According to r²SCAN+SOC, monoclinic Be2Zn2TeS3 [#6] has an energy of mixing ΔE_mix (reference states: BeZnTe2 and BeZnS2, both in space group Pmn21) of 51.26 meV atom⁻¹.